{"compound": "BeGaBO4", "space_group": "I-4", "system": "(103) surface", "method": "DFT-r2SCAN", "remark": "may be polar", "surface energy [J/m²]": 1.50}
{"compound": "tetragonal yttrium oxide fluoride (122) surface", "space_group": "P4/n", "method": "DFT-r2SCAN", "surface energy [J/m²]": 0.97}
{"compound": "hexagonal germanium(II) selenide (101̄0) surface", "method": "r2SCAN+rVV10", "surface energy [J/m²]": 0.41}
{"compound": "tetragonal Si₂BP (101) surface", "space_group": "I4̄2d", "method": "DFT-r2SCAN", "surface energy [J/m²]": 1.81}
{"compound": "tetragonal ZrSn₂O₆ (110) surface", "space_group": "P4₂/mnm", "method": "DFT-r2SCAN", "surface energy [J/m²]": 1.31}
{"compound": "tetragonal Pt₁₂Ga₃Sb (113) surface", "space_group": "P4/mmm", "method": "DFT-r2SCAN", "surface energy [J/m²]": 1.56}
{"compound": "trigonal Ca₂LaBiTe₂ (011̄4) surface", "space_group": "P3̄m1", "method": "r2SCAN+rVV10", "surface energy [J/m²]": 0.51}
{"compound": "tetragonal ZnIn₂GeN₄ (101) surface", "space_group": "I4̄2m", "method": "r2SCAN+rVV10", "surface energy [J/m²]": 2.16}